First-principles data

PBEsol gives L10 NiFe (P4/mmm, tetragonal) (started as Cmmm) (remark: doubtful: it includes the strain energy of another functional's geometry) a total energy with respect to the P4mm structure of -24.73 meV atom⁻¹.

PBEsol gives cubic PbTiO3 (Pm-3m) (started as Pm-3m) a total energy with respect to the P4mm structure of 15.96 meV atom⁻¹.

WC gives rhombohedral SrTiO3 (R3m, rhombohedral) (remark: doubtful: it includes the strain energy of another functional's geometry) a total energy with respect to the P4mm structure of -0.03 meV atom⁻¹.

r2SCAN gives ZnBi2TiO6 (P4/mmm) (remark: doubtful: it includes the strain energy of another functional's geometry) a total energy with respect to the P4mm structure of 212.3 meV atom⁻¹.

PBE predicts that 2H-CuInO2 (P6_3/mmc, hexagonal) has a total energy with respect to the P4mm structure of -435.8 meV atom⁻¹.

r2SCAN gives AgBiO2 (C2/m) (remark: doubtful: it includes the strain energy of another functional's geometry) a total energy with respect to the P4mm structure of -178.8 meV atom⁻¹.

PBEsol gives KNbO3 (Amm2) (started as Amm2) a total energy with respect to the P4mm structure of -2.01 meV atom⁻¹.

PBE predicts that rhombohedral SrHfO3 (R3m, rhombohedral) (remark: doubtful: it includes the strain energy of another functional's geometry) has a total energy with respect to the P4mm structure of 0.07 meV atom⁻¹.

PBE gives cubic PbZrO3 (Pm-3m) (started as Pm-3m) (remark: doubtful: it includes the strain energy of another functional's geometry) a total energy with respect to the P4mm structure of 37.32 meV atom⁻¹.

revPBE predicts that orthorhombic BaTiO3 (Amm2, orthorhombic) (remark: doubtful: it includes the strain energy of another functional's geometry) has a total energy with respect to the P4mm structure of -2.73 meV atom⁻¹.

SevenNet-0 (machine-learned potential) predicts that cubic Ba2SnTiO6 (Fm-3m, cubic) has a total energy with respect to the P4mm structure of 3.30 meV atom⁻¹.

TPSS gives trigonal MgZnO2 (P3m1, trigonal) (remark: doubtful: it includes the strain energy of another functional's geometry) a total energy with respect to the P4mm structure of 25.44 meV atom⁻¹.

PBE+rVV10L predicts that tetragonal In2AsSb (P4mm, tetragonal) (started as Pmm2) has a total energy with respect to the P4mm structure of 0.00 meV atom⁻¹.

PBE+U gives tetragonal Ba2ZrTiO6 (P4mm, tetragonal) (started as Cm) (remark: doubtful: it includes the strain energy of another functional's geometry) a total energy with respect to the P4mm structure of 0.02 meV atom⁻¹.

LDA+U predicts that tetragonal Pb2SnTiO6 (P4mm, tetragonal) (started as Cm) has a total energy with respect to the P4mm structure of 0.00 meV atom⁻¹.

AM05 gives rhombohedral CaTiO3 (R3m, rhombohedral) a total energy with respect to the P4mm structure of 2.52 meV atom⁻¹.

LDA predicts that NaBiO2 (P63/mmc) has a total energy with respect to the P4mm structure of 126.1 meV atom⁻¹.

PBEsol gives monoclinic WTeO6 (P2_1/c, monoclinic) a total energy with respect to the P4mm structure of -38.56 meV atom⁻¹.